Simulation summary

We ran r2SCAN+rVV10 on Cs2NaRhCl6 [Fm-3m] and found that its magnetic moment is 0.00 μB per atom. We ran r2SCAN+rVV10 on cubic LiPdSb [F-43m, No. 216] and found that its formation energy is -0.54 eV per atom. We ran r2SCAN+rVV10 on hexagonal Ga3TaSi2N4 [P-6m2, No. 187] and found that its volume is 13.2 Å³ per atom. We ran r²SCAN on Ac3AlO6 [Cmc21] and found that its formation energy is -3.57 eV per atom. We ran r²SCAN on orthorhombic Na2CuP [Cmcm, No. 63] and found that its electronic permittivity is 8.79, its lowest optical vibration is 108 cm⁻¹, its highest vibration at Γ, with the longitudinal shift is 396 cm⁻¹ and its frequency of Na in step with its own copies is 158 cm⁻¹. We ran G₀W₀@r2SCAN on monoclinic GeAsSe [C2/m, No. 12] (start: r²SCAN) and found that its least direct gap by G0W0 from r2SCAN is 1.75 eV and its excess of the least direct gap over the band gap by G0W0 from r2SCAN is 0.00 eV. When orthorhombic Ti3Ir2B2 [Cmmm, No. 65] (wavelength: 633, thickness: 10) is calculated with r²SCAN, the least plasma energy over polarisations is 2.23 eV, the reflectance at 633 nm is 55 %, the plasmonic quality −ε1/ε2 at 633 nm is 0.00, the lightness L* is 77, the redness a* is 3 and the yellowness b* is 1. We ran r2SCAN with independent particles and HSE06's gap, at long wavelengths on Wadsley–Roth Nb9O21(PO4) [I-4, No. 82] and found that its long-wave birefringence by independent particles is 0.020 and its long-wave refractive index by independent particles is 2.15. We ran r²SCAN on tetragonal BaTiCuAs2 [I-4m2, No. 119] and found that its root-mean-square Fermi velocity is 2.59 10⁵ m/s and its ratio of the middle to the lowest plasma frequency is 1.6. When monoclinic samarium orthoniobate [P2/c, No. 13] is calculated with r²SCAN, the density is 6.64 g/cm³ and the energy above competing phases is -121 meV/atom. We ran r²SCAN on orthorhombic LiPt2Cu [Imma, No. 74] and found that its density is 13.90 g/cm³, its energy above competing phases is 54 meV/atom, its cohesive energy is 4.59 eV/atom and its states at Fermi level is 0.46 per eV per atom. We ran r2SCAN+rVV10 on monoclinic Mn4CrO5(OH)5 [Cm, No. 8] and found that its formation energy is -1.75 eV per atom. We ran a learned potential, quasi-harmonic to first order, on a structure that the potential relaxed and DFT didn't on hexagonal Zr5NiPb3 [P63/mcm, No. 193] and found that its thermal expansion along c at 300 K by a learned potential is 17.8 10⁻⁶/K. When hexagonal Ti2CuN [P63/mmc, No. 194] is calculated with r²SCAN, the density is 5.80 g/cm³, the energy above competing phases is 111 meV/atom, the cohesive energy is 5.49 eV/atom and the states at Fermi level is 0.42 per eV per atom. We ran PBEsol with the coupling to phonons on cubic LiPdTl2 [Fm-3m, No. 225] and found that its Sommerfeld coefficient γ is 4.66 mJ/(mol K²). When trigonal HfBBr [P-3m1, No. 164] is calculated with r2SCAN+rVV10, the magnetic moment is 0.00 μB per atom.